First-principles data

ωB97X-D3(BJ) predicts that gaseous MnO2Cl (name: chlorodioxomanganese) (remark: a ground state's spin is unsure) has a Hirshfeld charge of the manganese atom of 0.59 e, a Hirshfeld net atomic charge on each oxygen of -0.22 e, a Hirshfeld charge of the chlorine atom of -0.14 e, an unpaired spin population on manganese from Hirshfeld analysis of 1.98, an integrated spin density on each O atom (Hirshfeld partitioning) of -0.04 and an unpaired spin population on chlorine from Hirshfeld analysis of 0.10.

ωB97X-D3(BJ) predicts that gaseous MnBr⁺ (sextet, cation of: manganese monobromide) has a Hirshfeld charge of the manganese atom of 1.01 e, a Hirshfeld charge of the bromine atom of -0.01 e, an unpaired spin population on manganese from Hirshfeld analysis of 4.79 and an unpaired spin population on bromine from Hirshfeld analysis of 0.21.

ωB97X-D3(BJ) predicts that gaseous MnH(CO)3 (name: tricarbonylhydridomanganese) (remark: a ground state's spin is unsure) has a Hirshfeld charge of the manganese atom of 0.09 e, a Hirshfeld charge of the hydrogen atom of -0.10 e, a lowest net charge of one carbonyl ligand from Hirshfeld population analysis of -0.03 e, a most positive Hirshfeld fragment charge of any coordinated CO of 0.06 e, an unpaired spin population on manganese from Hirshfeld analysis of 2.12 and an unpaired spin population on hydrogen from Hirshfeld analysis of -0.02.

ωB97X-D3(BJ) predicts that gaseous MnCl(CO)3 (name: tricarbonylchloromanganese) has a Hirshfeld charge of the manganese atom of 0.13 e, a Hirshfeld charge of the chlorine atom of -0.20 e and a charge per CO ligand (Hirshfeld) of 0.03 e.

ωB97X-D3(BJ) predicts that gaseous Mn(iPr-amd)⁻ (sextet, anion of: (N,N'-diisopropylacetamidinato)manganese) has a Hirshfeld charge of the manganese atom of -0.42 e, a Hirshfeld charge on the N,N'-diisopropylacetamidinato ligand of -0.58 e, an unpaired spin population on manganese from Hirshfeld analysis of 4.90 and a Hirshfeld spin population on the N,N'-diisopropylacetamidinato ligand of 0.10.

ωB97X-D3(BJ) gives gaseous MnH(CO)4⁻ (doublet, anion of: tetracarbonylhydridomanganese) a Hirshfeld charge of the manganese atom of -0.16 e, a Hirshfeld charge of the hydrogen atom of -0.10 e, a lowest net charge of one carbonyl ligand from Hirshfeld population analysis of -0.20 e, a most positive Hirshfeld fragment charge of any coordinated CO of -0.18 e, an unpaired spin population on manganese from Hirshfeld analysis of 0.60 and an unpaired spin population on hydrogen from Hirshfeld analysis of 0.01.

ωB97X-D3(BJ) gives gaseous MnH(CO)4 (name: tetracarbonylhydridomanganese) a Hirshfeld charge of the manganese atom of 0.04 e, a Hirshfeld charge of the hydrogen atom of -0.07 e, a lowest net charge of one carbonyl ligand from Hirshfeld population analysis of -0.01 e and a most positive Hirshfeld fragment charge of any coordinated CO of 0.02 e.

ωB97X-D3(BJ) gives gaseous MnI(CO)2⁺ (sextet, cation of: dicarbonyliodomanganese) a Hirshfeld charge of the manganese atom of 0.52 e, a Hirshfeld charge of the iodine atom of -0.06 e, a charge per CO ligand (Hirshfeld) of 0.27 e, an unpaired spin population on manganese from Hirshfeld analysis of 4.62, an unpaired spin population on iodine from Hirshfeld analysis of 0.22 and a net spin population on each carbon monoxide ligand by Hirshfeld partitioning of 0.08.

ωB97X-D3(BJ) gives gaseous MnCp(OH)⁺ (quintet, cation of: (cyclopentadienyl)(hydroxo)manganese) a Hirshfeld charge of the manganese atom of 0.64 e, a Hirshfeld fragment charge of Cp of 0.48 e, a Hirshfeld charge of the hydroxo ligand of -0.12 e, an unpaired spin population on manganese from Hirshfeld analysis of 4.01, an integrated spin density on the cyclopentadienyl moiety (Hirshfeld partitioning) of -0.16 and a Hirshfeld Nα − Nβ for the hydroxo ligand of 0.16.

ωB97X-D3(BJ) gives gaseous MnBr(CO)5⁺ (doublet, cation of: bromopentacarbonylmanganese) (remark: a ground state's spin is unsure) a Hirshfeld charge of the manganese atom of 0.07 e, a Hirshfeld charge of the bromine atom of -0.04 e, a lowest net charge of one carbonyl ligand from Hirshfeld population analysis of 0.19 e, a most positive Hirshfeld fragment charge of any coordinated CO of 0.22 e, an unpaired spin population on manganese from Hirshfeld analysis of 0.86 and an unpaired spin population on bromine from Hirshfeld analysis of 0.15.

ωB97X-D3(BJ) gives gaseous Mn(allyl) (name: (allyl)manganese) a Hirshfeld charge of the manganese atom of 0.22 e, a Hirshfeld partial charge on the allyl moiety of -0.22 e, an unpaired spin population on manganese from Hirshfeld analysis of 5.69 and a Hirshfeld spin population on the allyl ligand of 0.31.

ωB97X-D3(BJ) gives gaseous Mn(O2CH)⁺ (sextet, cation of: (formato)manganese) a Hirshfeld charge of the manganese atom of 1.08 e, a Hirshfeld charge on the formato ligand of -0.08 e, an unpaired spin population on manganese from Hirshfeld analysis of 4.77 and a Hirshfeld spin population on the formato ligand of 0.23.

ωB97X-D3(BJ) predicts that gaseous MnI3 (name: manganese triiodide) has a Hirshfeld charge of the manganese atom of 0.30 e, a least positive iodine partial atomic charge (Hirshfeld) of -0.24 e, a most positive Hirshfeld charge on a single I atom of -0.03 e, an unpaired spin population on manganese from Hirshfeld analysis of 4.59, a minimum I atomic spin population (Hirshfeld) of -0.36 and a highest Hirshfeld-partitioned spin population at a single I center of 0.14.